the monoclinic AsS₂ (112̄) surface [C2] was studied in r2SCAN+rVV10 (remark: may be polar), where its surface energy γ equals 0.45 J m-2.

Within r2SCAN, against HSE06's band edges, interstitial Cu in delta′-SrSiO3 [P21/c] is found to have a donor level below the CBM of 1.69 eV, an acceptor level above the VBM of 4.82 eV and a depth of the defect's deepest level from the nearer band edge of 1.69 eV.

Within r2SCAN+rVV10, rhombohedral Sr₂Cu₂In [R3̄m] is found to have a mass per unit volume of 4.58 g/cm^3, an energy above the lowest-energy combination of other phases of 105 meV/atom, an E_coh of 3.12 eV atom⁻¹ and a DOS(E_F) of 0.58 per eV per atom.

The (0001) surface of In2S3 [R-3c] (atoms: as cut, against: CdTe) was studied in r2SCAN+rVV10, where its E_vac − E_VBM (semilocal DFT) equals 5.04 eV and its E_vac − E_CBM (semilocal DFT) equals 3.96 eV.

Within DFT-r2SCAN, the (001) surface of Hf4PdCu [Cmmm] is found to have a surface energy γ of 2.01 J m-2.

Within r2SCAN+U+rVV10, rutile TiO2 [P42/mnm] is found to have a ΔH_f of -3.30 eV atom⁻¹. Experimentally, TiO2 (P42/mnm) has a formation enthalpy of -944.75 kJ/mol (rutile, 298.15 K, oxygen combustion calorimetry).

Within DFT-r2SCAN, tetragonal MgInGaS₄ [P4₁22] is found to have a compression modulus of 80 GPa.

Within DFT-r2SCAN, orthorhombic NbIrGe [Pnma] is found to have a ΔH_f of -0.59 eV atom⁻¹.

the Ruddlesden–Popper Ba₃Sn₂O₇ (001) surface was studied in r2SCAN+rVV10, where its ionisation energy equals 3.95 eV.

Within derived from HSE06, and from the study of doping limits (r2SCAN, against HSE06's band edges), tetragonal Cu₂CdO₄ [I4₁/a] is found to have a separation of the n-type and p-type Fermi-level pinning energies of 3.11 eV.

the tetragonal Zn₃BeO₄ (102) surface [I4̄2m] was studied in DFT-r2SCAN, where its surface energy γ equals 1.18 J m-2.

tetragonal ZrPd₇As₂ [I4/mmm] was studied in DFT-r2SCAN, where its ΔH_f equals -0.57 eV atom⁻¹.

As replacing Se in monoclinic HgCd₂Se₃ [Cc] was studied in r2SCAN+rVV10, against HSE06's band edges, where its depth of the defect's deepest level from the nearer band edge equals 0.24 eV, its donor level below the CBM equals 0.69 eV, its acceptor level above the VBM equals 0.24 eV, its classical capture barrier equals 0.84 eV and its acceptor PL peak energy equals 0.64 eV.

Within DFT-r2SCAN, the orthorhombic Tb₃Cu₄Ge₄ (121) surface [Immm] is found to have a surface energy γ of 1.29 J m-2.

Within DFT-r2SCAN, tetragonal TmPdGa₅ [P4/mmm] (remark: 4f moments left out) is found to have a net spin moment of 0.00 μ_B/atom.

Within r2SCAN+rVV10, AgCNO [Cmcm] is found to have a net spin moment of 0.00 μ_B/atom.

cubic HgCd₃Se₄ [P4̄3m] was studied in DFT-HSE06, where its theoretical band gap E_g equals 1.03 eV.

Within r2SCAN+U, monoclinic Mn₃Ga₂O₈ [C2/m] is found to have a compression modulus of 122 GPa.

Within r2SCAN+rVV10, orthorhombic CrSeCl [Pmmn] (remark: the magnetic order is undecided) is found to have a maximum atomic magnetic moment μ_max of 2.82 μ_B, a μ_0M_s of 0.54 T and an energy gain of the FM state over the most stable alternative spin configuration of 0.0 meV per magnetic atom.

double perovskite Ca2FeOsO6 [P21/c] was studied in DFT-r2SCAN, where its ΔH_f equals -2.25 eV atom⁻¹.

the monoclinic HfTeO₅ (110) surface [Cc] was studied in r2SCAN+rVV10 (remark: may be polar), where its surface energy γ equals 1.51 J m-2.

tetragonal Y₂MgCu₂ [P4/mbm] was studied in DFT-r2SCAN, where its ΔE for the lowest-energy site swap of two unlike atoms equals 0.93 eV.

Within r2SCAN+rVV10, tetragonal CuHg₂AlSe₄ [I4̄] is found to have a net spin moment of 0.00 μ_B/atom.

Within DFT-r2SCAN, the tetragonal YAgTe₂ (100) surface [P4̄2₁m] (remark: on (100), next to Ag, Te and Y) is found to have a ΔE‡_diss from H₂(g) (r²SCAN) of 1.335 eV, a ΔE‡_diss(H₂*, r²SCAN) of 1.53 eV, an E_TS(H₂ dissociation, r²SCAN) of 1.34 eV and a r2SCAN energy of H₂ fragments coadsorbed on neighboring sites of 0.96 eV.

Within DFT-r2SCAN, the orthorhombic Ti₂TaTl (130) surface [Cmcm] is found to have a work function of 4.01 eV.

CoO2 [C2/m] (element: Co) was studied in PBEsol+U+V (U and V by linear response), where its highest PBEsol+U+V on-site magnetic moment equals 1.16 μ_B.

Within DFT-r2SCAN, orthorhombic YZr₂In [Cmcm] is found to have a theoretical band gap E_g of 0.00 eV.

Within DFT-r2SCAN, cubic Ni₂₀Sn₃B₆ [Fm3̄m] is found to have a net spin moment of 0.00 μ_B/atom.

Within the study of a defect (r2SCAN+rVV10, against HSE06's band edges), a Se interstitial defect in tetragonal AgMg₂GaTe₄ [I4̄2m] is found to have a formation energy of the defect with the Fermi level at mid-gap, under growth conditions that favour it of 1.86 eV and a ΔE_f of the interstitial (E_F at mid-gap, μ of the pure element) of 0.89 eV.

Within DFT-HSE06, Sr2MgUO6 [P21/c] is found to have a theoretical band gap E_g of 4.12 eV.

Within DFT-r2SCAN, AlZr3N2 [P63/mmc] is found to have a modulus of rigidity (G) of 123 GPa and an E-modulus of 299 GPa.

Within DFT-r2SCAN, the (001) surface of Ba2Ti11O24 [P-1] is found to have a surface energy γ of 0.73 J m-2.